Calculated properties

Task: estimate the DFT (PBEsol) result for a Se substitutional on O (SeO) in Ru2SrO6 in No. 162 (on 1 of 18 sublattice sites) (remark: doubtful: the cells may differ in a second way, such as a distortion that only some of them made, so their differences needn't come from the stated change).
Answer: substitution energy 2.4 eV

Q: What does HSE06 hybrid DFT give for Zn6Cd3Se3AsTe5 in No. 8 (pair in the far arrangement) (remark: doubtful: it includes the strain energy of another functional's geometry)?
A: The interaction energy of the pair (negative for attraction) is -0.001 eV.